Computed values

formula  space group  system  theory  remark  me* [mₑ]
ScInS2  P63/mmc  +1% biaxial strain in the (10-10) plane  DFT-HSE06  doubtful  0.42
Cd4GeSiO8  P2/m  +1.6% biaxial strain in the (010) plane  GLLB-SC  -  0.23
MgHgZn3S5  Imm2  on the lattice of MgHgZn3Se5  DFT-r2SCAN  -  0.18
CsAs4N3O6  P6/mmm  +5.4% shear strain between [1-100] and [11-20]  DFT-PBEsol  -  0.46
NaHgPS4  I-4  -  DFT-PBEsol  -  0.43
ZrPtS4  P2/m  +0.5% uniaxial strain along [001]  optB88-vdW  -  0.44
Li8SnPbO8  Amm2  -  mBJ  -  0.82
HfSnGe2O8  C2/m  -  revTPSS  -  0.28
C52H46Se4  P-1  -  r²SCAN+rVV10  doubtful  8.27
Mg4HgPbSe4Te2  Cm  -1.5% biaxial strain in the (010) plane  SCAN+rVV10  -  0.25
As2S3  P-1  +1.5% uniaxial strain along [010]  rev-vdW-DF2  -  0.67
CH4N2Se  Pmc2_1  -  DFT-r2SCAN  -  1.89